HSE predicts that BePbSSe in R3m has a calculated band gap of 1.47 eV. HSE predicts that Sn₂Sc₆SiTe₃ in C2/m (P = 1.5 GPa) has a calculated band gap of 0.00 eV. HSE predicts that AuSrBaAs in F-43m has a calculated band gap of 0.88 eV. HSE gives ScCaNaF₆ in P3 a calculated band gap of 8.79 eV. DD-r2SCANH gives Ga₂Al₂YN₅ in R3m (using the ScAl₂Ga₂N₅ cell parameters) a calculated band gap of 3.88 eV. HSE gives ordered In₀.₂Al₀.₈As₀.₈Sb₀.₂ in R3m a calculated band gap of 1.31 eV. HISS predicts that Zr₂CAs in P6₃/mmc (using the Ti₂CAs cell parameters) has a calculated band gap of 0.00 eV. LAK predicts that PbAuCs₂F₆ in Fm-3m has a calculated band gap of 0.00 eV. HSEsol+SOC predicts that AuAg₂ in I4/mmm has a calculated band gap of 0.00 eV. HISS+SOC gives Ba4BiAsO8 in Cmmm (+1.5% uniaxial strain along [100]) a calculated band gap of 2.91 eV. r²SCAN gives ordered Cd₀.₄Hg₀.₂Mg₀.₄S in R3m a calculated band gap of 1.36 eV. DFT-LDA gives ReVS₃Te in P3m1 a calculated band gap of 0.00 eV.